DFT results

1. TiVSi4 (Amm2), (010) surface, 3.5 Å film: PBE work function 4.58 eV
2. tetragonal ordered K0.5Rb0.5H (P4/mmm, no. 123): PBEsol theoretical band gap 2.63 eV